formula & system & method & remark & result \\
\hline
CHCHCHCHCCHCH(ads) → CHCHCCHCHCHC(ads) + H(ads) on NiSi(010) (Ni/Si termination, b < a < c) & - & r2SCAN+rVV10//rev-vdW-DF2 & not checked against measurements; the surface itself rearranges & reaction energy at infinite separation of the adsorbed species -0.82 eV \\
rutile-structured GeO$_{2}$ (110) surface without adsorbates & etch step *OH + *OH → *O + H2O(g) (H2O forming from OH and a neighbouring OH; once the site has reacted with 2 HCl), 1.07 nm² supercell & HSE06-D3(BJ)//r2SCAN+rVV10 & not checked against measurements; sensitive to the slab's thickness; the initial surface may have a lower form & reaction energy E$_{rxn}$ with the separated products as the final state 3.24 eV; ΔE$_{rxn}$ to the adsorbed (pre-desorption) products 1.46 eV \\
OSG network (SiCOH) of composition Si$_{30}$C$_{10}$O$_{55}$H$_{30}$ with a third as many CH3 groups as silicon atoms & reaction Si-O + CH3OH → Si-OCH3 + H-O of one molecule with one Si-O bond, site selected as typical, Si–O distance 1.6 Å, first shell of 4 O for the attacked Si and 2 Si for the leaving O, Si–O–Si = 147° & r2SCAN on r2SCAN+rVV10 geometries & the same calculation in r2SCAN+rVV10 missed its lab check on reaction energies; the glass is a bond-switching model & reaction energy relative to the gas-phase molecule and the pristine glass (negative = exothermic) 0.52 eV \\
loss of one H atom from adsorbed SiH$_{2}$Br$_{2}$ to the surface, forming SiHBr$_{2}$* and H*, on Si-terminated Mo$_{5}$Si$_{3}$(110) & - & rev-vdW-DF2 & not checked against measurements & reaction energy at infinite separation of the adsorbed species -0.80 eV \\
the reaction PH* → H* + P* on Al-terminated Ni2Al3(10-11) & - & r2SCAN+rVV10//rev-vdW-DF2 & not checked against measurements & reaction energy at infinite separation of the adsorbed species -1.18 eV \\
CH$_{2}$CHCH* → CHCHCH* + H* on the Ni-terminated δ-Ni$_{2}$Si(100) surface (b < a < c setting) with 15.3 Si/nm² preadsorbed & 1.05 nm² surface supercell & r2SCAN+rVV10//rev-vdW-DF2 & not checked against measurements; the surface itself rearranges & reaction energy at infinite separation of the adsorbed species 0.36 eV \\
SiFI3* dissociation to SiI3* + F* over Si-terminated HfSi(210) (lattice constants b < c < a) & - & rev-vdW-DF2 & not checked against measurements; an adsorbate has partly split & reaction energy at infinite separation of the adsorbed species -0.57 eV \\
ring-opening reaction of cyclo[C(O)CCHCHCHCCHCH]* to adsorbed CHCHCCHCHCHCCO over Rh(100) & - & optB88-vdW//rev-vdW-DF2 & not checked against measurements & reaction energy at infinite separation of the adsorbed species -1.12 eV \\